Task: estimate the r²SCAN+rVV10 result for the reaction La-O + NH3 → La-NH2 + H-O of one molecule with one La-O bond in a-La2Si2O7 (at one 2.16 Å bond picked for a low transition state and for a low product, with the attacked La bonded to 6 O, and the leaving O to 3 La at angles of 127° and 138° to the bond, at the transition state) (remark: a learned potential made the glass; the attacked bond doesn't fully break).
Answer: La–O distance (attacked atom to leaving atom) 2.45 angstrom, La–N distance (attacked atom to the molecule's N) 2.48 angstrom, r(N_mol···H_transferred) 1.62 angstrom and distance between the leaving O and the transferred H 1.05 angstrom